Computed values

InAlO3 (space group R-3c) by PBE+D3 → formation energy from the elements -2.24 eV per atom
TiRhAl2 (space group Pmc21) by LDA (remark: doubtful: it includes the strain energy of another functional's geometry) → formation energy from the elements -0.61 eV per atom
GeSi3 (space group C2/m), at 1 GPa by GFN1-xTB (tight binding) → cell volume per atom 22.3 A^3/atom
InGaZnO4 (space group R3m), uniaxial strain ε = -1.2% along [0001] by BLYP → electron band mass 0.17 m0 [experiment: unstrained InGaZnO4 (amorphous): electron mass = 0.34 m_e]
1T-HfSe2, (0001) biaxial strain, ε = +3% by PBE+rVV10L (remark: without LO-TO splitting) → ω_max(Γ) 199 cm^-1
beta-InSe by r²SCAN (remark: doubtful: it includes the strain energy of another functional's geometry) → structural energy difference relative to the R3m form -1.25 meV/atom
NbReS4 (space group P-6m2) by PET-OMat-S (machine-learned potential) (remark: doubtful: it includes the strain energy of another functional's geometry) → formation energy from the elements -0.64 eV per atom
LiMnSeTe (space group Cm), +1.5% uniaxial strain along [100] by GGA-PBEsol (remark: doubtful) → E_strained − E_unstrained 0.631 meV/atom